Calculated properties

formula & space group & case & method & result \\
\hline
EuHgPb & P6$_{3}$mc, #186 & 151Eu Mössbauer effect & r²SCAN & isomer shift against EuF3 (Eu) -11.2 mm/s \\
EuRu(PO$_{4}$)$_{2}$ & C2/m, #12 & 151Eu Mössbauer effect & r²SCAN & isomer shift against EuF3 (Eu) -7.2 mm/s \\
EuTa$_{2}$O$_{6}$ & P4/mmm, #123 & 151Eu Mössbauer effect & r²SCAN & isomer shift against EuF3 (Eu) -11.9 mm/s; quadrupole coupling (Eu) -1.58 mm/s; field gradient Vzz (Eu) -1.26 ×10²¹ V/m²; field gradient's asymmetry (Eu) 0.00 \\
EuMgGe & Pnma, #62 & 151Eu Mössbauer effect & r²SCAN & isomer shift against EuF3 (Eu) -8.5 mm/s; quadrupole coupling (Eu) 8.56 mm/s; field gradient Vzz (Eu) 6.81 ×10²¹ V/m²; field gradient's asymmetry (Eu) 0.25 \\
EuMgCdAs2 & P3m1 & 151Eu Mössbauer spectrum & r²SCAN & isomer shift against EuF3 (Eu) -11.6 mm/s; quadrupole coupling (Eu) 0.27 mm/s; field gradient Vzz (Eu) 0.22 ×10²¹ V/m²; field gradient's asymmetry (Eu) 0.00 \\
EuGaAl$_{3}$ & I4mm, #107 & 151Eu Mössbauer effect & r²SCAN & isomer shift against EuF3 (Eu) -9.7 mm/s; quadrupole coupling (Eu) 4.71 mm/s; field gradient Vzz (Eu) 3.75 ×10²¹ V/m²; field gradient's asymmetry (Eu) 0.00 \\
EuCr$_{2}$As$_{2}$ & I4/mmm, #139 & 151Eu Mössbauer effect & r²SCAN & isomer shift against EuF3 (Eu) -10.7 mm/s; quadrupole coupling (Eu) -3.61 mm/s; field gradient Vzz (Eu) -2.87 ×10²¹ V/m²; field gradient's asymmetry (Eu) 0.20 \\
Eu$_{6}$NpO$_{12}$ & R$\bar{3}$, #148 & 151Eu Mössbauer effect & r²SCAN & isomer shift against EuF3 (Eu) 1.0 mm/s \\
EuIr$_{2}$Ge$_{2}$ & I4/mmm, #139 & 151Eu Mössbauer effect & r²SCAN & isomer shift against EuF3 (Eu) -8.5 mm/s; quadrupole coupling (Eu) -14.36 mm/s; field gradient Vzz (Eu) -11.4 ×10²¹ V/m²; field gradient's asymmetry (Eu) 0.00 \\
EuInCl$_{3}$ & Cmcm, #63 & 151Eu Mössbauer effect & r2SCAN+rVV10 & isomer shift against EuF3 (Eu) -13.3 mm/s; quadrupole coupling (Eu) 8.12 mm/s; field gradient Vzz (Eu) 6.46 ×10²¹ V/m²; field gradient's asymmetry (Eu) 0.40 \\
SrEuZn2O2S2 & P3m1 & 151Eu Mössbauer spectrum & r²SCAN & isomer shift against EuF3 (Eu) -11.1 mm/s; quadrupole coupling (Eu) 23.99 mm/s; field gradient Vzz (Eu) 19.1 ×10²¹ V/m²; field gradient's asymmetry (Eu) 0.00 \\
Tl2EuP4O12 & I-4 & 151Eu Mössbauer resonance & r²SCAN & isomer shift against EuF3 (Eu) -14.4 mm/s; quadrupole coupling (Eu) -5.93 mm/s; field gradient Vzz (Eu) -4.72 ×10²¹ V/m²; field gradient's asymmetry (Eu) 0.00 \\
La$_{3}$EuZr$_{4}$O$_{14}$ & R$\bar{3}$m, #166 & 151Eu Mössbauer effect & r²SCAN & isomer shift against EuF3 (Eu) -0.4 mm/s \\
BaEu2F8 & C2/m & 151Eu Mössbauer spectrum & r²SCAN & isomer shift against EuF3 (Eu) 2.0 mm/s \\
Cs$_{2}$EuCl$_{5}$ & Pnma, #62 & 151Eu Mössbauer effect & r2SCAN+rVV10 & isomer shift against EuF3 (Eu) 0.6 mm/s \\
EuPtGe$_{3}$ & I4mm, #107 & 151Eu Mössbauer effect & r²SCAN & isomer shift against EuF3 (Eu) -11.0 mm/s; quadrupole coupling (Eu) 2.31 mm/s; field gradient Vzz (Eu) 1.84 ×10²¹ V/m²; field gradient's asymmetry (Eu) 0.00 \\
Eu$_{6}$SeO$_{12}$ & R$\bar{3}$, #148 & 151Eu Mössbauer effect & r²SCAN & isomer shift against EuF3 (Eu) 1.0 mm/s \\
EuMnRhGe2 & I-4m2 & 151Eu Mössbauer spectrum & r²SCAN & isomer shift against EuF3 (Eu) -7.9 mm/s; quadrupole coupling (Eu) -5.60 mm/s; field gradient Vzz (Eu) -4.46 ×10²¹ V/m²; field gradient's asymmetry (Eu) 0.24 \\
Eu$_{2}$Pt$_{4}$AlSi$_{3}$ & P$\bar{4}$m2, #115 & 151Eu Mössbauer effect & r²SCAN & isomer shift against EuF3 (Eu) -7.5 mm/s; quadrupole coupling (Eu) 8.56 mm/s; field gradient Vzz (Eu) 6.81 ×10²¹ V/m²; field gradient's asymmetry (Eu) 0.24 \\
EuPtCd & Pnma, #62 & 151Eu Mössbauer effect & r²SCAN & isomer shift against EuF3 (Eu) -6.1 mm/s; quadrupole coupling (Eu) 8.11 mm/s; field gradient Vzz (Eu) 6.45 ×10²¹ V/m²; field gradient's asymmetry (Eu) 0.26 \\
EuAl$_{2}$Si$_{2}$ & P$\bar{3}$m1, #164 & 151Eu Mössbauer effect & r²SCAN & isomer shift against EuF3 (Eu) -8.8 mm/s; quadrupole coupling (Eu) 0.56 mm/s; field gradient Vzz (Eu) 0.44 ×10²¹ V/m²; field gradient's asymmetry (Eu) 0.00 \\
CsEu(SeO$_{4}$)$_{2}$ & R$\bar{3}$, #148 & 151Eu Mössbauer effect & r²SCAN & isomer shift against EuF3 (Eu) 1.3 mm/s \\
Sr$_{2}$Pb$_{2}$EuCu$_{3}$O$_{8}$ & P4/mmm, #123 & 151Eu Mössbauer effect & r²SCAN & isomer shift against EuF3 (Eu) 0.4 mm/s \\
EuAu3(CN)6·3H2O & P63/mcm & 151Eu Mössbauer spectrum & r2SCAN+rVV10 & isomer shift against EuF3 (Eu) -2.4 mm/s \\
EuSc2Se4 & Pnma & 151Eu Mössbauer resonance & r²SCAN & isomer shift against EuF3 (Eu) -12.1 mm/s; quadrupole coupling (Eu) 1.36 mm/s; field gradient Vzz (Eu) 1.08 ×10²¹ V/m²; field gradient's asymmetry (Eu) 0.54 \\
EuTiO$_{3}$ & Pm$\bar{3}$m, #221 & 151Eu Mössbauer effect & r²SCAN & isomer shift against EuF3 (Eu) -11.7 mm/s; quadrupole coupling (Eu) 0.00 mm/s \\
NaCa$_{2}$EuF$_{8}$ & I4/mmm, #139 & 151Eu Mössbauer effect & r²SCAN & isomer shift against EuF3 (Eu) 1.7 mm/s \\
EuSeO$_{4}$ & Cmcm, #63 & 151Eu Mössbauer effect & r²SCAN & isomer shift against EuF3 (Eu) -13.8 mm/s; quadrupole coupling (Eu) -25.82 mm/s; field gradient Vzz (Eu) -20.5 ×10²¹ V/m²; field gradient's asymmetry (Eu) 0.04 \\
LaEuPt2 & Amm2 & 151Eu Mössbauer resonance & r²SCAN & isomer shift against EuF3 (Eu) -4.5 mm/s; quadrupole coupling (Eu) -1.56 mm/s; field gradient Vzz (Eu) -1.24 ×10²¹ V/m²; field gradient's asymmetry (Eu) 0.69 \\
LiEuAsS$_{3}$ & P2$_{1}$/c, #14 & 151Eu Mössbauer effect & r²SCAN & isomer shift against EuF3 (Eu) -11.6 mm/s; quadrupole coupling (Eu) 3.56 mm/s; field gradient Vzz (Eu) 2.83 ×10²¹ V/m²; field gradient's asymmetry (Eu) 0.30 \\
EuNi$_{2}$B$_{2}$C & I4/mmm, #139 & 151Eu Mössbauer effect & r²SCAN & isomer shift against EuF3 (Eu) -5.5 mm/s \\
EuV(PO4)2 & C2/m & 151Eu Mössbauer spectrum & r²SCAN & isomer shift against EuF3 (Eu) -6.7 mm/s \\